Simulation summary

Within HSE06, monoclinic Be₂CdSe₃ in Cc is found to have a mean distance from Be to its 4 nearest neighbours of 2.259 Å.